C2H6 adsorbed on hydroxylated bixbyite Y2O3(111), with 3.1 bridging OH per nm² (coverage 0.52 per nm², intact) was studied in r²SCAN+rVV10, where its deformation energy of the substrate equals 0.01 eV, its adsorbate deformation energy equals 0.01 eV, its interaction energy between the deformed adsorbate and the deformed surface equals -0.43 eV and its nonlocal vdW term of the adsorption energy equals -0.22 eV.

Within r²SCAN molecular dynamics, a recoiling Al atom in Al2O3 (corundum structure, bonded to 6 O, 190-atom cell at 0 K, kicked along [1 -0.12 -0.88 -0.05], 38° from pointing at a bonded neighbour, on a line that passes 0.8 Å from the Al atom 2.7 Å ahead) is found to have a peak displacement of the struck atom (35.7 eV recoil) of 1.88 angstrom, a peak displacement of the struck atom (42.8 eV recoil) of 2.00 angstrom, a peak displacement of the struck atom (51.4 eV recoil) of 2.13 angstrom, a peak displacement of the struck atom (61.6 eV recoil) of 2.28 angstrom, a peak displacement of the struck atom (74 eV recoil) of 2.55 angstrom and a peak displacement of the struck atom (81 eV recoil) of 2.82 angstrom.

The reaction HfCp(NMe2)3 → C11H22HfN3* + H* (by C-H scission; HfCp(NMe2)3 = (cyclopentadienyl)tris(dimethylamido)hafnium) at a full inhibitor layer of 1-hexyne (bound by BuCCH → C6H9* + ½ H2; 5.4 per nm²), less one molecule per cell, on bare W(110) slab (simulation cell cross-section 1.48 nm²) was studied in rev-vdW-DF2//r²SCAN+rVV10 (remark: not checked against measurements; an unconfirmed saddle), where its E$_{TS}$ − E(separated reactants) equals 2.18 eV, its activation barrier from the adsorbed state equals 2.69 eV and its increase in TS energy caused by the inhibitor, relative to the uninhibited surface, each at its best site equals 4.85 eV.

the reaction SiHF3* → SiHF2* + F* on Si-terminated C54-TiSi2(111) was studied in optB88-vdW//rev-vdW-DF2 (remark: the same calculation in rev-vdW-DF2 missed its lab check; a lower path, on which other bonds change too, may exist), where its E$_a$,app (from the gas-phase reactant) equals 0.85 eV.

GaN:S (P6₃mc) with [S] = 6.1×10²⁰ cm⁻³ (1.39% of N sites) (periodically doped with neutral impurities, r2SCAN cell parameters from before doping, excluding SOC) was studied in r2SCAN (remark: not checked against measurements), where its Fermi velocity relative to that of the undoped band, corrected for supercell zone folding equals 0.99, its spectral weight retained by the unfolded band at E$_F$ equals 98 %, its relative S weight in the band's Fermi-surface states equals 0.5 % and its host band weight on the substitution site before doping (at the Fermi surface) equals 0.9 %.

Within HSE06 + transition-state theory with a kT/h prefactor, the •Si≡N3 defect near the interface of Si$_3$N$_4$ on polar-face GaN (1.0 Å into the amorphous Si3N4 from interface 2, the N face, (000-1), of GaN against Si3N4, total charge 0, reaction: Si-H + H′2 → Si-H′ + HH′) (remark: one path at one site in one model; not checked against measurements) is found to have a log10 k$_f$ (k$_f$ in s⁻¹, ZPE-corrected) at 125 °C of -9.3, a log10 k$_f$ (k$_f$ in s⁻¹, ZPE-corrected) at 400 °C of 0.0, a log10 of the backward rate constant in s⁻¹, including ZPE correction, at 125 °C of -18.2 and a log10 of the backward rate constant in s⁻¹, including ZPE correction, at 400 °C of -5.3.

Within PBE0-D3(BJ)//ωB97X-D3(BJ), the appearance of F⁺ from gaseous HfH$_2$F$_2$ under electron impact (co-products: HfH$_2$F + 2 e⁻) (remark: not checked against measurements; a structure keeps a stray imaginary mode) is found to have a 0 K thermochemical limit for the reaction of 24.53 eV.

V_Si near the interface of 4H-SiC with SiO$_2$ on both polar c-plane faces (0.7 Å into the 4H-SiC from interface 1, the Si face, (0001), of 4H-SiC against SiO2, at a site bonded to 3 C + 1 O) was studied in r2SCAN (remark: one site in one model; the defect moves or rebonds away from this site; includes a wider rearrangement of the stack; the same calculation in HSE06 missed its lab check), where its disproportionation energy U_eff for 2 D^q → D^(q+1) + D^(q−1), q = +1 equals 1.22 eV.

Slip by 1/3[2-1-10] on (0001) in AlN (P6$_3$mc, #186) (shuffle-set slip) was studied in PBEsol on r²SCAN geometries (remark: not checked against measurements), where its γ$_{us}$ (normal and lateral relaxation) equals 2469 mJ/m².

Within HSE06 on r²SCAN geometries, an O atom (neighbours Ga at 1.89 Å (which has 4 O), Ga at 1.93 Å (5 O), Zn at 2.15 Å (4 O), Zn at 2.22 Å (4 O); 2.39 Å from the defect) at interstitial H (charge -1; as H on metal; nearest metals Ga at 1.6 Å, Zn at 2.1 Å, Ga at 2.7 Å, Ga at 3.1 Å and Ga at 3.2 Å) in a-InGaZnO (In:Ga:Zn = 1:2:1) (remark: such values missed their lab check; a learned potential made the glass; usually not the lowest form at this charge; includes a lasting rearrangement of the glass) is found to have a nuclear quadrupole coupling constant C_Q of ¹⁷O of 2.75 MHz and a η (EFG) of 0.84.

Within ωB97M-V//ωB97X-D3(BJ), the gas-phase dissociative electron attachment e⁻ + SnH3Ph → SnH3⁻ + Ph (remark: not checked against measurements) is found to have a 0 K thermochemical limit for the reaction of 1.44 eV.

Within PBEsol + non-self-consistent spin-orbit coupling on rescaled r²SCAN geometries, a free-standing 0.6 nm diameter [110] nanowire of Mo (Im$\bar{3}$m, #229) (8-atom repeat unit) (remark: functionals differ widely on its moments) is found to have an electronic density of states at the Fermi energy, N(E$_F$) of 2.64 states/(eV atom).